Calculated properties

Si₃H₈* + F* → SiH₃SiH₂SiH₂* + HF* on Mo/Si-terminated tetragonal MoSi₂(110) by harmonic transition-state theory on optB88-vdW//rev-vdW-DF2 (remark: the same calculation in rev-vdW-DF2 missed its lab check on barriers; a bond is so stretched that an adsorbate may be little more than its pieces) -> base-10 logarithm of the per-site reverse rate constant in s⁻¹ at 300 °C and unit coverages 10.0
elementary step Ta(NH)I₃* → TaNI₃* + H* on the N-terminated (101̄1) surface of ε-phase TaN by harmonic transition-state theory on r²SCAN+rVV10//rev-vdW-DF2 (remark: the same calculation in rev-vdW-DF2 missed its lab check on barriers; further bonds break past the saddle) -> base-10 logarithm of the per-site reverse rate constant in s⁻¹ at 300 °C and unit coverages -14.8
RhF* → Rh* + F* on Zn-precovered Rh(111) (11.9 Zn/nm²), 1.01 nm² cell by harmonic transition-state theory on RPBE//rev-vdW-DF2 (remark: the surface itself rearranges; the layer rearranges into a higher form than its reference, and a lower one may exist) -> base-10 logarithm of the per-site reverse rate constant in s⁻¹ at 300 °C and unit coverages 9.9
the reaction AlH(CH3)2* → AlH(CH3)* + CH3* on Al/Co-terminated CoAl(110) precovered with 14.3 Al per nm², 0.91 nm² cell by harmonic transition-state theory on rev-vdW-DF2 (remark: this method missed its lab check on clean surfaces' barriers) -> base-10 logarithm of the per-site reverse rate constant in s⁻¹ at 300 °C and unit coverages 7.9, log10 γ at 300 °C, γ = reaction probability per gas-surface collision 0.0
reaction Si₃H₈* → SiH₃SiHSiH₃* + H* on Ni-terminated δ-Ni₂Si(100) (axes b < a < c) precovered with 5.7 Cl per nm², 1.05 nm² cell by harmonic transition-state theory on optB88-vdW//rev-vdW-DF2 (remark: the same calculation in rev-vdW-DF2 missed its lab check on clean surfaces' barriers) -> base-10 logarithm of the per-site reverse rate constant in s⁻¹ at 300 °C and unit coverages 7.4, log₁₀ of the reaction probability per gas-surface collision at 300 °C, without blocking by the layer 0.0
HCOOH(ads) → HCO(ads) + OH(ads) on Cp-precovered Ir(111) (1.9 (Cp) per nm²), 1.61 nm² cell by harmonic transition-state theory on RPBE//rev-vdW-DF2 (remark: the layer has a lower arrangement that the search missed) -> base-10 logarithm of the per-site reverse rate constant in s⁻¹ at 300 °C and unit coverages 9.0
CH₂CCN* → CH₂CC* + N* on Al/Cu-terminated θ-CuAl₂(101) by harmonic transition-state theory on r²SCAN+rVV10//rev-vdW-DF2 (remark: the same calculation in rev-vdW-DF2 missed its lab check on barriers; the surface itself rearranges) -> base-10 logarithm of the per-site reverse rate constant in s⁻¹ at 300 °C and unit coverages 0.2
COH* dissociation into OH* and C* on Si-terminated HfSi(210), cell axes b < c < a by harmonic transition-state theory on r²SCAN+rVV10//rev-vdW-DF2 (remark: the same calculation in rev-vdW-DF2 missed its lab check on barriers; the surface itself rearranges) -> base-10 logarithm of the per-site reverse rate constant in s⁻¹ at 300 °C and unit coverages -2.7
Si₃H₈* → SiH₃SiHSiH₃* + H* on Cl-precovered Co/Si-terminated CoSi(100) (8.5 Cl/nm²), 1.17 nm² cell by harmonic transition-state theory on optB88-vdW//rev-vdW-DF2 (remark: the same calculation in rev-vdW-DF2 missed its lab check on clean surfaces' barriers; the surface itself rearranges; the layer rearranges into a higher form than its reference, and a lower one may exist; the barrier may be too low, as DFT didn't follow the whole path) -> base-10 logarithm of the per-site reverse rate constant in s⁻¹ at 300 °C and unit coverages 7.2, log₁₀ of the reaction probability per gas-surface collision at 300 °C, without blocking by the layer -16.4
reaction SiH₂I₂* → SiHI₂* + H* on Si-terminated IrSi(011) (axes b < a < c) precovered with 8.9 Cl per nm², 1.57 nm² cell by harmonic transition-state theory on RPBE//rev-vdW-DF2 (remark: only an estimate, as no saddle converged) -> base-10 logarithm of the per-site reverse rate constant in s⁻¹ at 300 °C and unit coverages -3.6, log₁₀ of the reaction probability per gas-surface collision at 300 °C, without blocking by the layer -27.7
decomposition of surface-bound SiH₂F₂ to surface-bound SiH₂F and fluorine adatom on Pt(111) by harmonic transition-state theory on r²SCAN+rVV10//rev-vdW-DF2 (remark: the same calculation in rev-vdW-DF2 missed its lab check on barriers; it probably has a faster way to split; only an estimate, as no saddle converged; a reactant or product has no intact minimum) -> base-10 logarithm of the per-site reverse rate constant in s⁻¹ at 300 °C and unit coverages 13.1
reaction Ta((CH3)3CN)(N(CH3)2)* → Ta(N(CH3)2)* + (CH3)3CN* on Al-terminated Al3Ta(110) precovered with 17.2 Al per nm², 1.4 nm² cell by harmonic transition-state theory on r²SCAN+rVV10//rev-vdW-DF2 (remark: the same calculation in rev-vdW-DF2 missed its lab check on clean surfaces' barriers; the surface itself rearranges; an adsorbed state may be short-lived; the barrier may be too high, as the path starts above the reactants' lowest state; the saddle has no imaginary mode on a rigid slab; a lower path, on which other bonds change too, may exist) -> base-10 logarithm of the per-site reverse rate constant in s⁻¹ at 300 °C and unit coverages 2.1